| Crystal | System | Theory | Remark | Result |
|---|---|---|---|---|
| amorphous multicomponent oxide with In, Ga and Zn cations in a mole ratio of 1:4:1 | Ga atom (bonded to 4 O and 1 H; to 4 O without the defect; 1.75 Å from the defect) at interstitial H (charge -1; as H on metal; nearest metals Ga at 1.7 Å, Ga at 1.8 Å, Ga at 2.7 Å, Ga at 2.9 Å and Zn at 3.2 Å) | LAK on r2SCAN geometries | such values missed their lab check; a learned potential made the glass; usually not the lowest form at this charge | quadrupole coupling C_Q of ⁷¹Ga 9.6 MHz |
| a-GaZnO (Ga:Zn = 2:1) | Ga atom (bonded to 4 O; 2.42 Å from the defect) at an O vacancy (charge +2; the missing O was bonded to 2 Ga and 1 Zn; nearest metals Ga at 2.3 Å, Zn at 2.3 Å, Ga at 2.4 Å, Ga at 3.1 Å and Ga at 3.4 Å) | r2SCAN | such values missed their lab check; a learned potential made the glass | quadrupole coupling C_Q of ⁷¹Ga 13.2 MHz; field-gradient asymmetry η 0.44 |
| amorphous In-Ga oxide (In:Ga = 1:5) | Ga atom (bonded to 5 O; 2.76 Å from the defect) (the lower in coupling of 2 such) at interstitial H (charge -1; as a hydroxyl; nearest metals Ga at 2.6 Å, Ga at 2.6 Å, Ga at 2.8 Å, Ga at 2.8 Å and In at 3.0 Å) | LAK on r2SCAN geometries | such values missed their lab check; a learned potential made the glass; the structure isn't a minimum in HSE06; metals trap two of the electrons, and in HSE06 such forms are almost never as stable as charge +1; includes a lasting rearrangement of the glass | quadrupole coupling C_Q of ⁷¹Ga -18.3 MHz |
| amorphous Ga2O3 | Ga atom (bonded to 4 O; to 5 O without the defect; 2.28 Å from the defect) at an O vacancy holding two H (charge +2; as one H on metal and a hydroxyl; the missing O was bonded to 3 Ga; nearest metals Ga at 1.8 Å, Ga at 1.9 Å, Ga at 2.3 Å, Ga at 3.0 Å and Ga at 3.7 Å) | LAK on r2SCAN geometries | such values missed their lab check; a learned potential made the glass | quadrupole coupling C_Q of ⁷¹Ga 10.0 MHz |
| a-InGaO (In:Ga = 1:2) | Ga atom (bonded to 6 O at 1.92 to 2.16 Å), defect-free quenched configuration #8 | HSE06 on r2SCAN geometries | such values missed their lab check; a learned potential made the glass | quadrupole coupling C_Q of ⁷¹Ga 16.6 MHz |
| amorphous Ga-Zn oxide (Ga:Zn = 5:1) | Ga atom (bonded to 4 O; 3.65 Å from the defect) at an O vacancy (charge 0; the missing O was bonded to 2 Ga and 1 Zn; nearest metals Zn at 1.6 Å, Ga at 1.7 Å, Ga at 1.7 Å, Ga at 3.2 Å and Ga at 3.7 Å) | LAK on r2SCAN geometries | such values missed their lab check; a learned potential made the glass | quadrupole coupling C_Q of ⁷¹Ga 14.6 MHz |